Computed values

Calculations on a vacuum-separated HfO2 (011) slab containing 3 cation planes and constructed from the nonpolar orthorhombic structure (space group Pbcn) (Miller indices referred to a 4.9 × 5.7 × 5.2 Å cell, clean surface) with r2SCAN on r2SCAN+rVV10 geometries (remark: not checked against measurements) yield a bulk energy difference ΔE, parent phase minus monoclinic (P21/c) phase of 92.7 meV per cation.
Calculations on an unsupported (001) nanosheet comprising 6 cationic layers of orthorhombic Pca21-ZrO2 (polar axis ∥ c, 2 (O → 2 F)/27 Å² on each face, +/− faces defined by as-cut P) with r2SCAN on r2SCAN+rVV10 geometries (remark: not checked against measurements) yield a bulk energy difference ΔE, parent phase minus monoclinic (P21/c) phase of 50.0 meV per cation.
Calculations on a vacuum-separated Hf0.5Zr0.5O2 (112) slab containing 8 cation planes and constructed from the tetragonal structure (space group P42/nmc) (indexed on a 3.6 × 3.6 × 5.2 Å cell, Hf and Zr in alternate planes, in-plane lattice relaxed, with areas as cut, bare) with HSE06 on r2SCAN+rVV10 geometries (remark: not checked against measurements) yield a bulk energy difference ΔE, parent phase minus monoclinic (P21/c) phase of 124.8 meV per cation.